First-principles data

Task: estimate the G0W0@r²SCAN result for RbLuSe2 (R-3m).
Answer: minimum over k of Ec(k) − Ev(k) in r2SCAN-based G0W0 4.33 eV and energy difference between the lowest direct and fundamental quasiparticle gaps (G₀W₀, r²SCAN starting point) 0.78 eV

Q: What does r2SCAN give for KO5RbSrW (C2/m, No. 12)?
A: The mass per unit volume is 5.29 g/cm3, the energy relative to competing phases is 41 meV per atom and the cohesive energy (E_coh) is 5.31 eV atom⁻¹.

Task: estimate the r2SCAN result for FeH2O4Sc (P2_1, No. 4).
Answer: atomic volume 8.9 Å³/atom

Task: estimate the r²SCAN+U+rVV10 result for VCl3 (R-3c).
Answer: mass per unit volume 3.12 g/cm3
Experimentally, VCl3 (R-3) has a density of 2.82 g/cm³ (293 K, pyknometry).

Q: What does r²SCAN+rVV10 give for rubidium chromium oxide (RbCr3O8) (C2/m, No. 12)?
A: The magnetization M is 0.00 Bohr magnetons per atom.

Q: What does r2SCAN give for Na2Au3Tl2 intermetallic (P6/mmm, No. 191)?
A: The magnetization M is 0.00 Bohr magnetons per atom.

Task: estimate the r2SCAN result for SrLuCuSe3 (Cmcm).
Answer: formation energy -1.75 eV atom⁻¹

Q: What does r2SCAN give for Ca2Ir3Zn14 intermetallic (R-3m, No. 166)?
A: The mass per unit volume is 8.64 g/cm3, the energy relative to competing phases is -50 meV per atom, the cohesive energy (E_coh) is 2.76 eV atom⁻¹ and the Fermi-level density of states is 0.46 per eV per atom.